DFT results

## KGeO(PO4) (potassium germanyl phosphate) (Pna21)
r2SCAN shifted to the HSE06 gap results
a-axis refractive index at 589 nm: 1.66
n (E ∥ b, λ = 589 nm): 1.67
index of refraction for c-polarized light (589 nm): 1.67
measured: refractive index 1.6636 (at 589 nm, middle principal value)

## Rb3Nb3O6(BO3)2 (P31m)
r2SCAN shifted to the HSE06 gap results
ordinary index no at 589 nm (E ⊥ c): 2.04
index of refraction for c-polarized light (589 nm): 2.02

## Tm3U2O10 (C2/m)
r2SCAN+U shifted to the HSE06 gap results
refractive index at 589 nm at 56° to the c axis: 1.93
n (E ∥ b, λ = 589 nm): 2.11
RI at 589 nm (vibration direction 13° from a): 2.40

## TlInF4 (C2/c)
r2SCAN shifted to the HSE06 gap results
RI at 589 nm (vibration direction 44° from a): 1.71
n (E ∥ b, λ = 589 nm): 1.72
refractive index at 589 nm at 27° to the c axis: 1.74

## BiMoO4F (P21/c)
r2SCAN shifted to the HSE06 gap results
refractive index at 589 nm at 31° to the c axis: 2.15
n (E ∥ b, λ = 589 nm): 2.22
RI at 589 nm (vibration direction 55° from a): 2.23

## Rb4Ba2SnP4 (Cc)
r2SCAN+rVV10 shifted to the HSE06 gap results
RI (589 nm, ⊥ bc plane): 2.83
index of refraction for c-polarized light (589 nm): 2.88
n (E ∥ b, λ = 589 nm): 2.91

## Ca(BF4)F (C2/c)
r2SCAN shifted to the HSE06 gap results
n (E ∥ b, λ = 589 nm): 1.32
refractive index at 589 nm at 30° to the c axis: 1.32
RI at 589 nm (vibration direction 59° from a): 1.35

## Sr4SnTe5 (I4/mmm)
r2SCAN+rVV10 shifted to the HSE06 gap results
ordinary index no at 589 nm (E ⊥ c): 2.05
index of refraction for c-polarized light (589 nm): 2.98

## C5H9N3S (P-1)
r2SCAN+rVV10 shifted to the HSE06 gap results
refractive index at 589 nm at 45° to the c axis: 1.57
RI at 589 nm (vibration direction 25° from a): 1.81
refractive index for 589 nm light polarised at an angle of 28° to the b-axis: 2.52

## C9H8ClN9O6 (P-1)
r2SCAN+rVV10 shifted to the HSE06 gap results
refractive index at 589 nm at 39° to the c axis: 1.69
refractive index at 589 nm at 52° to the c axis: 1.99
refractive index for 589 nm light polarised at an angle of 38° to the b-axis: 2.56

## SrCa2As2 (P-3m1)
r2SCAN+rVV10 shifted to the HSE06 gap results
ordinary index no at 589 nm (E ⊥ c): 2.99
index of refraction for c-polarized light (589 nm): 3.08

## YCr3(BO3)4 (yttrium chromium borate) (R32)
r2SCAN+U shifted to the HSE06 gap results
ordinary index no at 589 nm (E ⊥ c): 1.94
index of refraction for c-polarized light (589 nm): 1.86

## La3UO7 (Cmcm)
r2SCAN+U shifted to the HSE06 gap results
a-axis refractive index at 589 nm: 2.08
n (E ∥ b, λ = 589 nm): 2.07
index of refraction for c-polarized light (589 nm): 2.03

## ZnAlF5 (C2/c)
r2SCAN shifted to the HSE06 gap results
n (E ∥ b, λ = 589 nm): 1.41
RI (589 nm, ⊥ bc plane): 1.42
index of refraction for c-polarized light (589 nm): 1.43

## Ag5Cu3HP4O16 (C2/c)
r2SCAN shifted to the HSE06 gap results
n(589 nm) nearly ⊥ bc: 1.90
n (E ∥ b, λ = 589 nm): 1.92
refractive index at 589 nm at 6° to the c axis: 1.97

## Ba2CaBi2 (P-3m1)
r2SCAN shifted to the HSE06 gap with spin–orbit coupling results
ordinary index no at 589 nm (E ⊥ c): 3.53
index of refraction for c-polarized light (589 nm): 3.58

## AgZn3InS5 (P1)
r2SCAN shifted to the HSE06 gap results
refractive index for 589 nm light polarised at an angle of 28° to the b-axis: 2.49
refractive index at 589 nm at 37° to the c axis: 2.49
RI at 589 nm (vibration direction 24° from a): 2.50

## FrGaS2 (C2/c)
r2SCAN+rVV10 shifted to the HSE06 gap results
RI (589 nm, ⊥ bc plane): 2.03
n (E ∥ b, λ = 589 nm): 2.03
index of refraction for c-polarized light (589 nm): 2.15

## WO3 (tungstic oxide) (P21/c)
r2SCAN shifted to the HSE06 gap results
RI at 589 nm (vibration direction 4° from a): 2.29
n (E ∥ b, λ = 589 nm): 2.32
index of refraction at 589 nm almost perpendicular to the ab-plane: 2.44
measured: WO3 (phase not stated): refractive index 2.2 (film, at 500 nm, effective index, CVD at 400 C on Si(111), as-deposited, ellipsometry)

## Cs2NpO2S2 (C2/m)
r2SCAN+rVV10 shifted to the HSE06 gap results
RI at 589 nm (vibration direction 18° from a): 2.02
refractive index at 589 nm at 11° to the c axis: 2.25
n (E ∥ b, λ = 589 nm): 2.72

## C6H8AgIN2 (P-1)
r2SCAN+rVV10 shifted to the HSE06 gap results
RI at 589 nm (vibration direction 46° from a): 1.81
refractive index at 589 nm at 47° to the c axis: 1.97
RI at 589 nm (vibration direction 45° from a): 2.00

## Na3YBi2Se6 (C2/m)
r2SCAN+rVV10 shifted to the HSE06 gap results
refractive index n for 589 nm light polarised normal to (001): 2.98
a-axis refractive index at 589 nm: 3.35
n (E ∥ b, λ = 589 nm): 3.36

## CeSCl (Pbca)
r2SCAN+rVV10 shifted to the HSE06 gap results
a-axis refractive index at 589 nm: 2.17
n (E ∥ b, λ = 589 nm): 2.04
index of refraction for c-polarized light (589 nm): 2.15

## Cs3Sr2Cl7 (I4/mmm)
r2SCAN+rVV10 shifted to the HSE06 gap results
ordinary index no at 589 nm (E ⊥ c): 1.61
index of refraction for c-polarized light (589 nm): 1.62